Simulation summary

Formula  Case  Theory  Remark  Pseudocubic lattice parameter, shortest axis [Å]  Middle pseudocubic lattice parameter [Å]  Largest pseudocubic lattice parameter [Å]
P21/c monoclinic phase of HfO2 with Ti dopants occupying 18.8% of cation sites  stress-free, one quasi-random Hf26Ti6O64 cell  r2SCAN+rVV10  not checked against measurements  5.040  5.127  5.237